With revTPSS, we obtain for cubic RhAsS in P2₁3 a median energy of the optical transitions of 3.241 eV.